vdW-DF2 run on Hf(OiPr)4 adsorbed on bare W(110), non-dissociative adsorption, θ = 0.67 nm⁻² (remark: the same calculation in r2SCAN+rVV10 missed its lab check; counts from the monomer, though the vapour can be largely dimers) finished: E_slab+ads − E_slab − E_ads,free = -2.20 eV
PBEsol ΔSCF on r2SCAN+rVV10 geometries run on Ir(111)-(2×2)-O (θ = 1/4, fcc sites), Al atom (in C4H10Al; bonded to 2 C, and to O and 2 Ir of the surface) of reacted AlEt3 (split into C4H10Al (on Ir and O) and C2H5 (on O)), surface coverage 0.98 nm⁻² (remark: not checked against measurements; other products may be lower) finished: core-level Al 2p3/2 binding-energy shift (relative to Al bonded to 3 C in gaseous AlEt3, after adding the adsorbate-free surface's work function) = -0.46 eV